Computed values

According to DFT-HSE06, Ba3BeS4 in I-43m has a net magnetic moment μ of 0.00 Bohr magnetons per atom. According to r2SCAN+U, Ni6Pa2O11 in I4/mmm has a net magnetic moment μ of 0.00 Bohr magnetons per atom. According to DFT-PBE, BaB4O7 (barium tetraborate) in C2 has a net magnetic moment μ of 0.00 Bohr magnetons per atom. According to DFT-HSE06, LuO(OH) in Pca21 has a net magnetic moment μ of 0.00 Bohr magnetons per atom. At the DFT-r2SCAN level, Ca2EuAlO5 in P4mm shows a net magnetic moment μ of 0.67 Bohr magnetons per atom. According to DFT-HSE06, Na2C2O4 (sodium oxalate) in Immm has a net magnetic moment μ of 0.00 Bohr magnetons per atom. According to DFT-r2SCAN, YbCuSb in P63/mmc has a net magnetic moment μ of 0.00 Bohr magnetons per atom. At the DFT-HSE06 level, K3Cu3Sb2 in R-3m shows a net magnetic moment μ of 0.00 Bohr magnetons per atom. At the r2SCAN+rVV10 level, AgSbP2 in I-42d shows a net magnetic moment μ of 0.00 Bohr magnetons per atom. At the DFT-r2SCAN level, Na2AgInF7 in Imma shows a net magnetic moment μ of 0.00 Bohr magnetons per atom. At the DFT-r2SCAN level, LiNiO2 in Cc (remark: the magnetic order is undecided) shows a net magnetic moment μ of 0.25 Bohr magnetons per atom. According to DFT-r2SCAN, KRa2IO6 in R-3 has a net magnetic moment μ of 0.00 Bohr magnetons per atom. According to DFT-r2SCAN, Sr2(BH4)3Br in Cmcm has a net magnetic moment μ of 0.00 Bohr magnetons per atom. According to DFT-r2SCAN, VMn2P in Fm-3m has a net magnetic moment μ of 0.00 Bohr magnetons per atom. According to r2SCAN+U, V2O3F4 in Cc has a net magnetic moment μ of 0.00 Bohr magnetons per atom. According to DFT-r2SCAN, RbCr5Se8 in P2/m (remark: the magnetic order is undecided) has a net magnetic moment μ of 1.07 Bohr magnetons per atom. At the r2SCAN+rVV10 level, Bi2AuO2I3 in P4/nmm shows a net magnetic moment μ of 0.00 Bohr magnetons per atom. At the r2SCAN+rVV10 level, LiIn2AlCl6 in Fm-3m shows a net magnetic moment μ of 0.00 Bohr magnetons per atom. According to DFT-PBE, KZnAs in P-6m2 has a net magnetic moment μ of 0.00 Bohr magnetons per atom. According to DFT-PBE, alpha-cesium chromium triiodide has a net magnetic moment μ of 0.80 Bohr magnetons per atom. At the DFT-r2SCAN level, Bi2Mn2S5 in R-3m shows a net magnetic moment μ of 0.00 Bohr magnetons per atom. At the r2SCAN+U+rVV10 level, CoO (cobalt(II) oxide) in P42/mnm shows a net magnetic moment μ of 0.00 Bohr magnetons per atom. At the DFT-r2SCAN level, Na3SbS4 (sodium thioantimonate) in R3c shows a net magnetic moment μ of 0.00 Bohr magnetons per atom. According to r2SCAN+rVV10, NpOCl4 in I4/m has a net magnetic moment μ of 0.00 Bohr magnetons per atom.